DFT results

## MgSc2Cu in P4/mmm
MACE-MPA-0 (machine-learned potential) results
elastic stiffness coefficient c44: 48.63 GPa
Hill-averaged Poisson ratio: 0.273
polycrystalline longitudinal elastic wave velocity vl: 5.134 km/s
shear sound speed (polycrystalline): 2.870 km/s
Debye temperature derived from elastic moduli: 348.0 K

## ordered Ga0.25Al0.75N in #12, at a pressure of 8 GPa
PET-OMat-S (machine-learned potential) results
isotropic average of the lattice thermal conductivity tensor at 300 K: 25.38 W m⁻¹ K⁻¹
isotropic average of the lattice thermal conductivity tensor at 300 K in the absence of isotopic disorder: 25.56 W m⁻¹ K⁻¹

## AgHg2BSe4 in #82
RPA@r2SCAN results
formation enthalpy: -0.17 eV per atom

## Ir5Pt3 in #123
r2SCAN-L results
density of states N(E) averaged over approximately EF ± 0.2 eV: 1.368 states/eV per atom

## RaPbSO6 in #149
r2SCAN+rVV10 results
effective mass of electrons: 0.42 mₑ

## ScGa3O6 in P-6m2
SCAN+rVV10 results
effective mass of electrons: 0.26 mₑ

## LiCa2PO in #123
r²SCAN results
cell volume per atom: 17.3 Å3/atom

## YPtP in #187
r2SCAN+SOC results
cell volume per atom: 19.0 Å3/atom

## ordered Pt3Si0.5Ge1.5 in #12, +1.6% uniaxial strain parallel to [100]
r2SCAN+SOC results
density of states N(E) averaged over approximately EF ± 0.2 eV: 0.368 states/eV per atom
strain-induced change in total energy: 1.745 meV atom⁻¹
uniaxial stress (tension positive): 2.159 GPa

## Co2NiGe2 in #160, at a pressure of 4 GPa
PBEsol results
lowest ω_opt(Γ) (< 0 if imaginary): 141.4 cm^-1

## Ca2Cd3Se4Te in Cm
PBEsol results
cell volume per atom: 24.6 Å3/atom

## HfRePtSe6 in P3m1
LDA results
remark: doubtful: it includes the strain energy of another functional's geometry
formation enthalpy: -0.52 eV per atom